First-principles data

Formula & Symmetry & Case & Functional & Remark & Result \\
\hline
HfTiSnSe$_3$S$_3$ & Cm, no. 8 & - & GAM & doubtful: it includes the strain energy of another functional's geometry & ΔE$_{mix}$ vs. Cm HfTiSnS$_6$ and Cm HfTiSnSe$_6$ 14.57 meV/atom \\
La$_3$Te$_2$S & P$\bar{3}$m1, no. 164 & (11$\bar{2}$0) surface, 8.6 Å film & r²SCAN & - & surface energy per unit area 0.82 J m-2 \\
NbPt$_3$Al$_2$ & P4/mmm, no. 123 & - & r2SCAN+SOC & - & calculated band gap 0.00 eV \\
Rh$_3$CuGa$_4$ & I4/mmm, no. 139 & (100) surface, 4.0 Å film & GGA-PBEsol & - & vacuum work function 4.71 eV \\